Computed values

Q: What does HISS give for ScBi3As4O16 in P2, #3?
A: The calculated band gap is 5.11 eV.

Task: estimate the GFN1-xTB (tight binding) result for SiC in P42/mnm (-3% uniaxial strain along [100], other dimensions held).
Answer: calculated band gap 2.96 eV
In the lab, unstrained SiC (6H, P63mc) shows a band gap of 2.86 eV (300 K).

Task: estimate the PBEsol+SOC result for Ta2W3Mn in R-3m, #166.
Answer: calculated band gap 0.00 eV

Q: What does MS-B86bl give for MgTi2B6 in P6/mmm, #191?
A: The calculated band gap is 0.00 eV.

Task: estimate the GGA-PBEsol result for Zr3PtAl3Si2 in P-62m, #189.
Answer: calculated band gap 0.00 eV

Q: What does HSE give for cubic rubidium trifluorozincate?
A: The calculated band gap is 6.26 eV.

Task: estimate the GGA-PBEsol result for Hf2ZrCo3Ni3Ga3 in Imm2, #44.
Answer: calculated band gap 0.00 eV

Q: What does LDA give for CuScSi2O6 in R32, #155?
A: The calculated band gap is 1.01 eV.

Task: estimate the r²SCAN result for BaAg2S2 in I4_1/amd, #141.
Answer: calculated band gap 2.47 eV

Q: What does LDA give for LiYTe2 in P4/mmm, #123?
A: The calculated band gap is 0.00 eV.

Task: estimate the BLYP result for ScInO3 in Pna2_1, #33.
Answer: calculated band gap 2.85 eV

Q: What does WC give for In2Al5As4Bi3 in R3m, #160 ([1-100] axis strained uniaxially by +1.6%)?
A: The calculated band gap is 0.00 eV.

Q: What does PBEsol+D3(BJ) give for Ga4AlP4Sb in Imm2, #44 (-1% isotropic strain within the (001) plane)?
A: The calculated band gap is 0.57 eV.

Task: estimate the HSE result for manganese monotelluride (MnTe) in Cmc2_1, #36 ([100] axis strained uniaxially by +2.4%).
Answer: calculated band gap 3.00 eV
When unstrained MnTe (NiAs type, P63/mmc) is measured, the band gap is 1.3 eV.

Q: What does GGA-PBEsol give for GeO in P213?
A: The calculated band gap is 2.48 eV.

Q: What does HSE12s give for SrCa2Zn in P4/mmm, #123?
A: The calculated band gap is 0.00 eV.

Q: What does HSEsol give for Na2ZnSiTe4 in I-4, #82?
A: The calculated band gap is 2.34 eV.

Q: What does ωB97X give for LiCo2GaSe4 in I-42m, #121?
A: The calculated band gap is 7.78 eV.

Task: estimate the GGA-PBEsol result for Y2InBiO7 in Ama2, #40.
Answer: calculated band gap 1.40 eV

Q: What does HISS give for Pd2AuZn3 in P4/mmm, #123 (under an applied pressure of 5 GPa)?
A: The calculated band gap is 0.00 eV.

Q: What does GGA-PBEsol give for CuGaCl4 in I-4?
A: The calculated band gap is 2.08 eV.

Q: What does GGA-PBEsol give for zircon-type gadolinium(III) arsenate?
A: The calculated band gap is 3.65 eV.

Task: estimate the rev-vdW-DF2 result for LaPdNi4 in Cmmm, #65.
Answer: calculated band gap 0.00 eV

Task: estimate the rVV10 result for In4S3SeTe2 in R3m, #160 (in the unit cell of Sb4S3SeTe2).
Answer: calculated band gap 0.00 eV